DFT results

## monoclinic Ba2SrIrO6 (space group C2/m)
revTPSS results
density of states within about 0.4 eV of the Fermi level: 0.279 states/eV per atom
spin polarisation near the Fermi level: 62.68 %
largest spin moment on one atom: 1.586 μB

## tetragonal ZrV2Ga4 (space group I4/mmm), substitutional Hf on the Zr site, 1 in 4
DFT (PBEsol) results
density of states within about 0.4 eV of the Fermi level: 0.476 states/eV per atom

## tetragonal Ga5AlSn (space group P4/mmm), substitutional Pb on the Sn site, 1 in 4
DFT-LDA results
density of states within about 0.4 eV of the Fermi level: 0.392 states/eV per atom

## tetragonal Ca2Pt7GaSi3 (space group I-4m2), substitutional Hf on the Ca site, 1 in 4
HISS results
density of states within about 0.4 eV of the Fermi level: 0.212 states/eV per atom

## Mg2VO4 (space group Fd-3m), Li substituting for V, 12.5% Li
OFR2 results
density of states within about 0.4 eV of the Fermi level: 0.261 states/eV per atom
spin polarisation near the Fermi level: 84.58 %
net spin moment of the cell: 3.999 μB
largest spin moment on one atom: 0.906 μB

## Nb2Ni2GeSi (space group P4mm), neutral Nb vacancy (next to 1 Ge, 4 Nb, 4 Ni and 4 Si), 24-atom cell
r2SCAN meta-GGA results
density of states within about 0.4 eV of the Fermi level: 0.627 states/eV per atom

## monoclinic AgCuAu2Sn2 (space group C2/m), substitutional In on the Ag site, 1 in 6
OFR2 results
density of states within about 0.4 eV of the Fermi level: 0.319 states/eV per atom

## orthorhombic VMo (space group Pmmn), substitutional Ta on the vanadium site (next to 8 Mo and 6 V), 25% Ta
r2SCAN-L results
density of states within about 0.4 eV of the Fermi level: 0.849 states/eV per atom

## tetragonal Y2PdAg (space group P4/mmm)
DFT (PBEsol) results
density of states within about 0.4 eV of the Fermi level: 0.731 states/eV per atom

## monoclinic Ni2CuAl3 (space group P21/m), neutral O interstitial defect, 24-atom cell
r2SCAN+rVV10 results
density of states within about 0.4 eV of the Fermi level: 0.283 states/eV per atom

## hexagonal ZrRhSn (space group P-62c), substitutional Pb on the Sn site, 1 in 12
optB88-vdW results
density of states within about 0.4 eV of the Fermi level: 0.425 states/eV per atom

## triclinic Sc6GeAs2Te3 (space group P-1), neutral Te-on-Sc antisite (next to 1 As, 2 Ge and 3 Te), 36-atom cell
r2SCAN meta-GGA results
density of states within about 0.4 eV of the Fermi level: 0.370 states/eV per atom